DFT results

When Nb6TaP7 (space group P-6m2, hexagonal) is calculated with PET-MAD-S 1.6 (machine-learned potential), the polycrystalline shear modulus in the Voigt-Reuss-Hill approximation is 112.1 GPa, the Hill Young's modulus E_H is 275.6 GPa, the elastic constant C11 is 262.6 GPa, the elastic constant C12 is 96.69 GPa, the elastic constant C13 is 119.9 GPa and the elastic constant C33 is 350.2 GPa. We ran MACE-MPA-0 (machine-learned potential) on ordered Ge0.4Si0.6 (space group R3m, rhombohedral) (+2.4% isotropic strain within the (0001) plane) and found that its volume is 22.3 Å3/atom. We ran PBEsol on InBAsP (space group Pmn2_1, orthorhombic) (-2.4% biaxial strain in (001), no Poisson relaxation) and found that its average nearest-neighbour interatomic distance is 2.100 Å, its min. In–1NN distance is 2.461 Å and its distance from In to its farthest first-shell neighbor is 2.579 Å. When ordered In0.8Ga0.2P0.4As0.6 (space group R3m, rhombohedral) (-0.5% isotropic strain within the (11-20) plane) is calculated with PBEsol, the volume is 25.8 Å3/atom. We ran PBE on Al2InBN4 (space group Pm, monoclinic) and found that its crystallographic density D_x is 4.597 g/cm^3, its average nearest-neighbour interatomic distance is 1.773 Å, its lattice parameter along the a axis is 5.073 Å, its unit cell dimension b is 3.108 Å, its lattice constant c is 5.397 Å and its β (conventional cell) is 90.37 degrees. We ran r²SCAN on YScSi2O7 (space group C2) (remark: doubtful: it includes the strain energy of another functional's geometry) and found that its ΔE_f is -3.51 eV atom⁻¹. We ran rev-vdW-DF2 on ordered W0.5Mo0.5Se0.5S0.5Te (space group P3m1, trigonal) (+4.5% isotropic strain within the (0001) plane) (remark: doubtful) and found that its energy relative to the unstrained structure is 48.35 meV/atom. We ran PBE on ordered Ga0.75Al0.25Sb (space group P3m1, trigonal) and found that its volume is 30.1 Å3/atom.